DFT results

With r²SCAN+D3(BJ), we obtain for Si2Sb2TeSe5 (P1) (at 2 GPa) a lattice parameter a of 6.677 angstrom, a cell length b of 6.721 angstrom, a cell length c of 7.638 angstrom, a crystallographic density Dx of 5.306 g cm⁻³, an average nearest-neighbor distance of 2.418 angstrom and a min. Sb–1NN distance of 2.863 angstrom.

Calculations on ordered Al₀.₂₅Ga₀.₇₅OF (P3m1, No. 156) with vdW-DF3-opt2 yield a cell volume per atom of 11.6 Å3/atom.

With DFT-LDA, we obtain for Cu₂VS₄ (copper vanadium sulfide) (P4̄2m, No. 111) (biaxially strained by +2.4% in the (001) plane) a cell volume per atom of 19.5 Å3/atom.

With r2SCAN meta-GGA, we obtain for BeHgZn₂Te₄ (beryllium mercury zinc telluride) (I4̄, No. 82) (remark: doubtful) a CBM effective mass of 0.12 m_e.